First-principles data

Formula & Space group & Theory & Wavenumber of the lowest-lying optical phonon at the Brillouin zone centre (negative if imaginary) [cm^-1] \\
\hline
TiAuAl & P-6m2 & DFT-PBEsol & 100.7 \\
In$_{4}$Ag$_{2}$PdBa & R$\bar{3}$m & PET-MAD-S 1.6 (machine-learned potential) & 41.71 \\
Au$_{3}$O$_{4}$ & P2$_{1}$/c & DFT-PBEsol & 53.45 \\
SnPt$_{2}$Sr$_{2}$ & C2/c & DFT-PBEsol & 60.31 \\